Calculations on the reaction Si-N + HBr → Si-Br + H-N of one molecule with one Si-N bond in hydrogenated amorphous silicon carbonitride (SiCN:H) with 39% H (modelled as Si36N22C28H54) (at one 1.77 Å bond picked as typical, with the attacked Si bonded to 1 N and 3 C, and the leaving N to 3 Si at angles of 113° and 119° to the bond, before the molecule comes) with r²SCAN+rVV10 (remark: the glass is a bond-switching model) yield an attacked-Si Bader charge of 2.87 e and a QTAIM charge of the leaving N atom of -2.33 e.